Relaxed structures from a DFT study of the gas-phase oxidative addition Ru(C6H6) + SiH2Cl2 → Ru(SiH2Cl)(C6H6)Cl

They can include metastable forms and fragments. Learned potentials proposed many of the starting structures.

A free molecule (6 C, 2 Cl, 8 H, 1 Ru and 1 Si atoms, singlet), relaxed in ωB97X-D3(BJ):
18
pbc="F F F"
Ru 0.003 0.28 0.548
C -0.237 1.488 -1.37
H -0.349 2.57 -1.457
C 1.036 0.912 -1.378
H 1.925 1.532 -1.512
C 1.168 -0.489 -1.088
H 2.162 -0.932 -1.004
C 0.022 -1.31 -0.916
H 0.141 -2.374 -0.704
C -1.275 -0.715 -0.93
H -2.161 -1.318 -0.727
C -1.393 0.682 -1.1
H -2.365 1.162 -0.988
Cl -0.867 1.98 1.961
Si 0.11 -0.747 2.461
H -0.038 -0.275 3.852
H 1.318 0.235 1.643
Cl 0.799 -2.681 2.709
